DFT results

rhombohedral KLaS2(10-11) with an orthorhombic SrCaSn(001) overlayer by r²SCAN+rVV10 with HSE06 band edges -> valence offset (film less substrate) 3.14 eV, conduction offset (film less substrate) 0.32 eV
tetragonal ThOTe(001) with an orthorhombic Rh2S3(100) overlayer by r²SCAN+rVV10 with HSE06 band edges -> valence offset (film less substrate) 0.22 eV, conduction offset (film less substrate) 0.82 eV
tetragonal Cu2ZnSiTe4(001) with an orthorhombic In4Se3(010) overlayer by r²SCAN+rVV10 with HSE06 band edges -> valence offset (film less substrate) -0.20 eV, conduction offset (film less substrate) -0.45 eV
orthorhombic PtGeSe(010) with a cubic CdS(100) overlayer by r²SCAN+rVV10 with HSE06 band edges -> valence offset (film less substrate) -0.92 eV, conduction offset (film less substrate) 0.29 eV
cubic ZnSe(110) with a tetragonal RuIn3(101) overlayer by r²SCAN+rVV10 with HSE06 band edges -> valence offset (film less substrate) 0.69 eV, conduction offset (film less substrate) -1.10 eV
R-3m Th3N4(0001) on P-62m CaAgP(0001) by r²SCAN+rVV10 with HSE06 band edges -> valence offset (film less substrate) -2.25 eV, conduction offset (film less substrate) -0.15 eV
sillenite Bi12GeO20(100) with an orthorhombic MgTi2O5(110) overlayer by r²SCAN+rVV10 with HSE06 band edges -> valence offset (film less substrate) -0.41 eV
cubic Ge(110) with a tetragonal AlInAs2(100) [zincblende (110)] overlayer by r²SCAN+rVV10 with dielectric-dependent hybrid r²SCAN band edges (remark: not checked against measurements) -> valence offset (film less substrate) -0.87 eV, conduction offset (film less substrate) 0.11 eV
InSe(0001) (P-6m2) with a trigonal CaMg2N2(0001) overlayer by r²SCAN+rVV10 with HSE06 band edges -> valence offset (film less substrate) 0.90 eV, conduction offset (film less substrate) 3.10 eV
P-62m CaAgAs(10-10) on I41/amd GdVO4(100) by r²SCAN+rVV10 with HSE06 band edges (remark: 4f levels left out) -> valence offset (film less substrate) 4.25 eV
half-Heusler LiAlSi(110) with a tetragonal AlInAs2(100) [zincblende (110)] overlayer by r²SCAN+rVV10 with HSE06 band edges -> valence offset (film less substrate) -0.86 eV, conduction offset (film less substrate) 0.07 eV
cubic SiGe(110) with a tetragonal AlGaAs2(112) [zincblende (110)] overlayer, fit 2 by r²SCAN+rVV10 with HSE06 band edges (remark: not checked against measurements) -> valence offset (film less substrate) -0.62 eV, conduction offset (film less substrate) 0.12 eV
tetragonal LaOF(001) with a cubic ErNiSb(100) overlayer by r²SCAN+rVV10 with HSE06 band edges (remark: 4f levels left out) -> valence offset (film less substrate) 4.07 eV, conduction offset (film less substrate) -1.93 eV
cubic CuBr(100) with a rock-salt NiO(100) overlayer by r²SCAN+rVV10 with HSE06 band edges -> valence offset (film less substrate) -0.99 eV, conduction offset (film less substrate) 1.45 eV
P-3m1 Pr2O2Se(0001) on R3m MoS2(0001) by r²SCAN+rVV10 with HSE06 band edges (remark: 4f levels left out) -> valence offset (film less substrate) 0.67 eV, conduction offset (film less substrate) 2.26 eV
orthorhombic PdS2(001) with a tetragonal Zn3P2(001) overlayer by r²SCAN+rVV10 with HSE06 band edges -> valence offset (film less substrate) 0.43 eV, conduction offset (film less substrate) 0.69 eV